DFT results

* (100) gold diantimonide surface in No. 205, slab: large: the study of adsorption in BEEF-vdW (on RPBE's structures) BEEF-vdW uncertainty in the adsorption energy of COOH 0.22 eV, BEEF-vdW uncertainty in the adsorption energy of HCOO 0.22 eV, spread of the binding energy difference between adsorbed COOH and HCOO across the BEEF-vdW ensemble 0.09 eV